DFT results

When the (001) surface of Hf3Zr4Pd4 (P4/nmm, tetragonal) (slab: large) is calculated with r²SCAN, the adsorption energy of H by r2SCAN is -0.27 eV.
When the (001) surface of Rh4Ga2Al3 (I4/mmm, tetragonal) (slab: large) is calculated with r²SCAN, the adsorption energy of H by r2SCAN is -0.78 eV.
When ZrPd16Au8Zn11Al12 (P-3m1, trigonal) (slab: large) is calculated with r²SCAN, the adsorption energy of H by r2SCAN is -0.21 eV, the adsorption energy of N by r2SCAN is -0.90 eV and the adsorption energy of H less that of N by r2SCAN is 0.70 eV.
When the (011) surface of CoIrGe2 (P21/m, monoclinic) (slab: large) is calculated with r²SCAN, the adsorption energy of H by r2SCAN is -0.57 eV, the adsorption energy of S by r2SCAN is -1.15 eV and the adsorption energy of H less that of S by r2SCAN is 0.58 eV.
We ran r²SCAN on the (0001) surface of NiCu4Ge (P-3m1) and found that its adsorption energy of H by r2SCAN is -0.09 eV, its adsorption energy of Cl by r2SCAN is -1.37 eV and its adsorption energy of H less that of Cl by r2SCAN is 1.28 eV.
We ran r²SCAN on the (131) surface of Mn2FeGa2Al (Cmmm, orthorhombic) (slab: large) and found that its adsorption energy of H by r2SCAN is -0.46 eV.
We ran r²SCAN on the (001) surface of BiZr8Te15 (Pm, monoclinic) (slab: large) and found that its adsorption energy of H by r2SCAN is -0.16 eV, its adsorption energy of N by r2SCAN is -1.38 eV and its adsorption energy of H less that of N by r2SCAN is 1.22 eV.
We ran r²SCAN on the (001) surface of MnAl2B (Pmmm, orthorhombic) (slab: large) and found that its adsorption energy of H by r2SCAN is -0.04 eV, its adsorption energy of N by r2SCAN is -1.27 eV and its adsorption energy of H less that of N by r2SCAN is 1.23 eV.
When the (0001) surface of NaYPt6Au2B2 (P6/mmm, hexagonal) (slab: large) is calculated with r²SCAN, the adsorption energy of H by r2SCAN is -0.45 eV, the adsorption energy of S by r2SCAN is -1.27 eV and the adsorption energy of H less that of S by r2SCAN is 0.82 eV.
We ran r²SCAN on the (111) surface of YCu6O8 (Fm-3m, cubic) and found that its adsorption energy of H by r2SCAN is -1.59 eV, its adsorption energy of S by r2SCAN is -0.37 eV and its adsorption energy of H less that of S by r2SCAN is -1.22 eV.
We ran r²SCAN on the (001) surface of In24GeBi22Te (P4mm, tetragonal) (slab: large) and found that its adsorption energy of H by r2SCAN is -0.34 eV, its adsorption energy of Cl by r2SCAN is -0.96 eV and its adsorption energy of H less that of Cl by r2SCAN is 0.62 eV.
When the (0001) surface of Li5Au4 (P-3m1, trigonal) (slab: large) is calculated with r²SCAN (remark: relaxed again to a volume 8% larger than its try's), the adsorption energy of H by r2SCAN is -0.06 eV, the adsorption energy of S by r2SCAN is -1.67 eV and the adsorption energy of H less that of S by r2SCAN is 1.61 eV.
When the (100) surface of HfTi5N4 (C2/m, monoclinic) is calculated with r²SCAN, the adsorption energy of H by r2SCAN is -0.99 eV, the adsorption energy of OH by r2SCAN is -1.89 eV and the adsorption energy of H less that of OH by r2SCAN is 0.91 eV.
We ran r²SCAN on the (0001) surface of Ni3CdInS2 (R-3m, rhombohedral) and found that its adsorption energy of H by r2SCAN is -0.19 eV.
We ran r²SCAN on the (132) surface of ScHf8TiN12 (C2/m, monoclinic) (slab: large) and found that its adsorption energy of H by r2SCAN is -0.15 eV.
When the (100) surface of AgPd7S8 (P2/m) (slab: large) is calculated with r²SCAN, the adsorption energy of H by r2SCAN is -0.29 eV, the adsorption energy of S by r2SCAN is -0.23 eV and the adsorption energy of H less that of S by r2SCAN is -0.05 eV.
When the (114) surface of LiAu7 (I4/mmm, tetragonal) (slab: large) is calculated with r²SCAN, the adsorption energy of H by r2SCAN is -0.08 eV, the adsorption energy of O by r2SCAN is 1.73 eV and the adsorption energy of H less that of O by r2SCAN is -1.81 eV.
When the (210) surface of HfNiSi (Pnma, orthorhombic) (slab: large) is calculated with r²SCAN, the adsorption energy of H by r2SCAN is -0.97 eV.
We ran r²SCAN on the (0001) surface of Ni3Pt4 (R3) and found that its adsorption energy of H by r2SCAN is -0.52 eV, its adsorption energy of S by r2SCAN is -1.76 eV and its adsorption energy of H less that of S by r2SCAN is 1.25 eV.
We ran r²SCAN on the (110) surface of CuTe (F-43m, cubic) (slab: large) and found that its adsorption energy of H by r2SCAN is 0.26 eV, its adsorption energy of CO by r2SCAN is -0.49 eV and its adsorption energy of H less that of CO by r2SCAN is 0.74 eV.
When the (0001) surface of Mg2Ti3Pt23 (R-3m, rhombohedral) (slab: large) is calculated with r²SCAN, the adsorption energy of H by r2SCAN is -0.46 eV, the adsorption energy of OH by r2SCAN is 0.84 eV and the adsorption energy of H less that of OH by r2SCAN is -1.30 eV.
When the (010) surface of CrB-type CaSi is calculated with r²SCAN, the adsorption energy of H by r2SCAN is -0.09 eV, the adsorption energy of NH2 by r2SCAN is -0.97 eV and the adsorption energy of H less that of NH2 by r2SCAN is 0.88 eV.
We ran r²SCAN on the (061) surface of Pd3Pb3Bi4 (Cmcm) (slab: large) and found that its adsorption energy of H by r2SCAN is 0.19 eV.
We ran r²SCAN on the (100) surface of Ni4GeAs (P21/m) (slab: large) and found that its adsorption energy of H by r2SCAN is 0.09 eV, its adsorption energy of Cl by r2SCAN is -0.87 eV and its adsorption energy of H less that of Cl by r2SCAN is 0.95 eV.